First-principles data

At the r2SCAN+rVV10 level, Cs2PdIClBr2 (Pm) (remark: doubtful) shows an effective mass of electrons of 0.83 m₀.
At the r2SCAN level, C5H12Cl2N2Pd (P212121) (under 3 GPa) shows an effective mass of electrons of 5.13 m₀.
According to M06-SX, Cd3Hg3SSe5 (P3m1) has an effective mass of electrons of 0.06 m₀.
According to rev-vdW-DF2, Sb4SSe3Te2 (R3m) (remark: doubtful: the gap is so narrow that the bands may be inverted) has an effective mass of electrons of 0.47 m₀.
According to PBEsol, InAl4N4As (I-4) has an effective mass of electrons of 0.20 m₀.
At the LDA level, BPH5Br (Cmc21) shows an effective mass of electrons of 1.51 m₀.
According to vdW-DF-cx, BaGa2P2O7 (R32) (remark: doubtful: the cell's symmetry or starting geometry may have kept it from a lower structure) has an effective mass of electrons of 2.46 m₀.
According to rVV10, C6H6N4O2 (P-1) ((100) in-plane biaxial strain of +2%, no out-of-plane cell relaxation) (remark: doubtful) has an effective mass of electrons of 2.49 m₀.
According to HLE17, Ba2AgSbO6 (I4/m) (under uniaxial strain of -2.4% in the [001] direction) has an effective mass of electrons of 3.49 m₀.
According to PBEsol, B5PAs2Sb2 (I-4m2) has an effective mass of electrons of 0.35 m₀.
According to LDA, CBrAs (R3m) (-1% biaxial strain in the (0001) plane) (remark: doubtful) has an effective mass of electrons of 0.76 m₀.
According to PBEsol, rhombohedral LaAlO3 (R-3c) (under +3.6% shear between [1-100] and [11-20]) has an effective mass of electrons of 0.65 m₀.
According to PBEsol+D3(BJ), Ge2N2O (Imm2) has an effective mass of electrons of 0.33 m₀.
At the r2SCAN level, C14H20MnN2S10 (P-1) (remark: doubtful) shows an effective mass of electrons of 3.36 m₀.
According to r2SCAN, C7H10Se5 (P1) (remark: doubtful) has an effective mass of electrons of 3.58 m₀.
At the PBEsol level, ZrGe3O8 (C2/m) shows an effective mass of electrons of 0.31 m₀.
According to WC, ZrO2 (P3121) has an effective mass of electrons of 0.98 m₀.
At the mBEEF level, Ca2BiNbO6 (C2/m) shows an effective mass of electrons of 0.47 m₀.
According to HSE06+D3(BJ), C8H9NOTe (P-1) (under 1.5 GPa) (remark: doubtful) has an effective mass of electrons of 2.52 m₀.
At the HSE06+D3 level, WSe2 (P-6m2) (+1.5% (0001) biaxial strain) (remark: doubtful) shows an effective mass of electrons of 0.42 m₀.
At the HSE06 level, Be3N2 (P63/mmc) (+3% (0001) biaxial strain) shows an effective mass of electrons of 0.34 m₀.
At the MS0 level, GeS2 (I-42d) (+2% (100) biaxial strain) (remark: doubtful) shows an effective mass of electrons of 0.84 m₀.
According to r2SCAN+D3(BJ), AlSnO3 (P-31m) has an effective mass of electrons of 0.36 m₀.
In experiments on WO3 (P21/c) at ambient pressure, the electron mass is 0.9 m_e (298 K, approximate value). According to HSE06, orthorhombic WO3 (Pbcn) (under 4 GPa) (remark: doubtful: the result may have an error that comes from the set-up or the analysis) has an effective mass of electrons of 0.43 m₀.